Computed values

DFT (PBEsol) run on GaAlPSb (11-20) in R3m, rhombohedral, film 8.2 angstroms in thickness finished: EA = 4.18 eV